First-principles data

Compound & System & Functional & Remark & Result \\
\hline
elementary step Ti(NH)F₂* → Ti(NH)F* + F* at the N/Ti-terminated (100) surface of TiN & - & optB88-vdW//rev-vdW-DF2 & the same calculation in rev-vdW-DF2 missed its lab check & energy barrier for the surface reaction from the adsorbed initial state 1.75 eV \\
reaction Mo(CH2CHCH2)(Cp)* → Mo(CH2CHCH2)* + (Cp)* on Mo(111) & - & r2SCAN+rVV10//rev-vdW-DF2 & the same calculation in rev-vdW-DF2 missed its lab check; DFT didn't follow the whole path & energy barrier for the surface reaction from the adsorbed initial state 1.05 eV \\
the reaction RuCl2(CO)* → RuCl2* + CO* on Ru/Si-terminated CsCl-type RuSi(110) & - & optB88-vdW//rev-vdW-DF2 & the same calculation in rev-vdW-DF2 missed its lab check & energy barrier for the surface reaction from the adsorbed initial state 0.99 eV \\
the reaction Ru(cyclo[CH2CHCHCHCHCH])(C6H6)* → Ru(C6H6)* + cyclo[CH2CHCHCHCHCH]* on Ru(0001) & - & optB88-vdW//rev-vdW-DF2 & the same calculation in rev-vdW-DF2 missed its lab check; the barrier may be far too high, as the path may not begin at the reactant's lowest pose & energy barrier for the surface reaction from the adsorbed initial state 0.67 eV \\
the reaction H2* → 2 H* on Si-terminated MnP-type RhSi(011) (axes b < a < c) & - & optB88-vdW//rev-vdW-DF2 & the same calculation in rev-vdW-DF2 missed its lab check; DFT didn't follow the whole path & energy barrier for the surface reaction from the adsorbed initial state 0.32 eV; E_a,app (from the gas-phase reactant) 0.25 eV \\
dissociation of adsorbed SiF into adsorbed F and adsorbed Si on the Si-terminated CoSi₂(111) surface & - & r2SCAN+rVV10//rev-vdW-DF2 & the same calculation in rev-vdW-DF2 missed its lab check; the saddle has no imaginary mode on a rigid slab & energy barrier for the surface reaction from the adsorbed initial state 1.30 eV \\
H atom transfer from adsorbed AlH₂F to the Al-terminated Al₃Ti(110) surface, leaving AlHF* & - & rev-vdW-DF2 & this method missed its lab check & energy barrier for the surface reaction from the adsorbed initial state 0.39 eV; E_a,app (from the gas-phase reactant) -1.44 eV \\
elementary step CHNH* → CNH* + H* at the Ni/Si-terminated (111) surface of NiSi & - & r2SCAN+rVV10//rev-vdW-DF2 & the same calculation in rev-vdW-DF2 missed its lab check & energy barrier for the surface reaction from the adsorbed initial state 1.58 eV \\
dissociation step *Zn(C₂H₅)₂ → *Zn(C₂H₅) + *C₂H₅ on Zn/Ir(111) with 15.5 Zn atoms per nm² already on the surface & 1.03 nm² cell & r2SCAN+rVV10//rev-vdW-DF2 & the same calculation in rev-vdW-DF2 missed its lab check on clean surfaces' barriers & energy barrier for the surface reaction from the adsorbed initial state 0.05 eV; E_a,app (from the gas-phase reactant) -0.67 eV; transition-state energy relative to that on the clean surface, both referenced to the gas phase 1.74 eV \\
reaction Rh(CH3CH(CH2)CH3)(CO)2* → Rh(CH3C(CH2)CH3)(CO)2* + H* on Al/Rh-terminated RhAl(110) & - & r2SCAN+rVV10//rev-vdW-DF2 & the same calculation in rev-vdW-DF2 missed its lab check; the barrier may be too low, as DFT didn't follow the whole path & energy barrier for the surface reaction from the adsorbed initial state 0.23 eV \\
*HCN → *CH + *N on theta-CuAl₂(001) (Al-terminated) & - & rev-vdW-DF2 & this method missed its lab check; the surface itself rearranges & energy barrier for the surface reaction from the adsorbed initial state 0.98 eV \\
Ni(PF₃)₃(a) → Ni(PF₃)₂(a) + PF₃(a) at the Si-terminated NiSi₂(111) surface & - & RPBE//rev-vdW-DF2 & the saddle has no imaginary mode on a rigid slab & energy barrier for the surface reaction from the adsorbed initial state 0.19 eV \\
the reaction Nb(cyclo[CCHCHCHCH])(Cp)* → Nb(Cp)* + cyclo[CCHCHCHCH]* on Si-terminated NbSi2(10-12) & - & optB88-vdW//rev-vdW-DF2 & the same calculation in rev-vdW-DF2 missed its lab check; the barrier may be far too high, as the path may not begin at the reactant's lowest pose & energy barrier for the surface reaction from the adsorbed initial state 0.74 eV \\
Mo(NH)F* → Mo(NH)* + F* on the Mo/N-terminated β-Mo₂N(001) surface & - & rev-vdW-DF2 & this method missed its lab check & energy barrier for the surface reaction from the adsorbed initial state 1.32 eV \\
reaction Ru(chd)(CO)3* → Ru(chd)(CO)2* + CO* on Al-terminated RuAl(100) & chd: 1,3-cyclohexadiene & r2SCAN+rVV10//rev-vdW-DF2 & the same calculation in rev-vdW-DF2 missed its lab check; an adsorbed state has a lower form, perhaps behind a barrier; DFT didn't follow the whole path & energy barrier for the surface reaction from the adsorbed initial state 0.28 eV \\
the reaction Hf(NH)* → HfN* + H* on Hf/N-terminated HfN(100) & - & r2SCAN+rVV10//rev-vdW-DF2 & the same calculation in rev-vdW-DF2 missed its lab check; the program warned about an electronic state; the barrier may be too low, as DFT didn't follow the whole path & energy barrier for the surface reaction from the adsorbed initial state 0.88 eV \\